Calculated properties

With DFT-PBEsol, we obtain for HfTi2In (Pmmm, #47) (remark: without LO-TO splitting) a highest optical phonon frequency at Γ of 219 cm⁻¹.

Calculations on Cs4AuBr3 (Cmmm) with r2SCAN+D4 yield a formation enthalpy of -1.67 eV/atom.

With r2SCAN+D3(BJ)-ATM, we obtain for CaBr2 (Fm-3m, #225) a largest normal-mode wavenumber at the simulation cell's Brillouin-zone center of 203.4 cm⁻¹.

Calculations on CoNi2 (I4/mmm, #139) (under biaxial strain of +1% in the (001) plane, other dimensions fixed) with DFT (LDA) yield a N(E) within ~0.2 eV of EF of 1.056 states/eV per atom, an average electron speed at the Fermi level of 3.238 10⁵ m/s, a spin polarization near EF of -69.79 % and a largest local spin magnetic moment μ_spin of 1.790 μB.